Calculated properties

DFT-HSE06 predicts that a missing Hf atom (v$_\text{Hf}$) in monoclinic HfO$_{2}$ (μ$_{tot}$(q = +1) = 1 μB, μ$_{tot}$(q = 0) = 0 μB) (remark: the same atoms are lower as another defect) has a (0/+) CTL above the VBM of 0.77 eV and a (0/+) CTL below the CBM of 4.95 eV.
transition-state theory on r²SCAN+rVV10 predicts that the etch step (*Si)(*SiH)2SiH + H2O(g) → (*Si)(*SiH)SiH(OH) + *SiH2 (H2O breaking the Si-Si chain bond) on Si(110), with one H on each top Si atom (1.25 nm² cell) (remark: this method missed its lab check on barriers) has a log₁₀[r(1 Torr, 25 °C)/s⁻¹] for reaction from the gas phase (r per free site) of -25.2, a log₁₀[r(1 Torr, 250 °C)/s⁻¹] for reaction from the gas phase (r per free site) of -13.3, a log₁₀[r(1 Torr, 600 °C)/s⁻¹] for reaction from the gas phase (r per free site) of -6.9 and a log10(k/s⁻¹) for barrier crossing from the adsorbed state at 25 °C of -19.1.
B3LYP-D4/C-PCM predicts that TS1 for Si–N bond cleavage in Si(OH)$_{3}$–N(SiH$_{3}$)$_{2}$ (silicon nitride cluster model) by OH⁻ in water (3 further explicit waters, etchant at 1 mol/L, associative path; at this point: Si-O forms and H transfer) has a Si–N(leaving group) distance of 1.736 Å, a modulus of the imaginary frequency ω$_{i}$ of 176 cm⁻¹, a bond-forming Si–O distance of 2.421 Å and a ∠(forming bond, bond to LG) of 85 deg.
r²SCAN+rVV10 gives MoF6 adsorbed on bare Cu(111) (coverage 1.14 per nm², intact) (remark: this method missed its lab check) an adsorption energy E$_{ads}$ (negative = exothermic) of -1.55 eV.